DFT results

We ran r2SCAN+rVV10 on P63/mmc SrCuAs(10-12) on P41212 MgAs4(101) and found that its ideal work of separation (W_sep) is 1.13 J/m^2, its minimum distance across the interface d_min is 2.33 Å and its interface dipole is -1.13 eV.
We ran r2SCAN+rVV10 on Pm-3m HoHg(110) on Fm-3m CoSi2(110) and found that its ideal work of separation (W_sep) is 3.36 J/m^2, its minimum distance across the interface d_min is 2.78 Å and its contact potential difference is -1.23 eV.